Computed values

Crystal; Space group; Case; Functional; Calculated minimum direct energy gap [eV]; Directionally averaged hole effective mass (harmonic mean) [m0]; observed
CuI; #164; sheet, 1L nanosheet; HSE06+D3; 3.367; 0.489; bulk CuI (sphalerite, F-43m): band gap 2.95 eV (298 K, direct)